Computed values

We ran r²SCAN+D4+SOC on Cd2MgSeTe2 in Imm2 and found that its mean atomic volume is 32 Å³ per atom.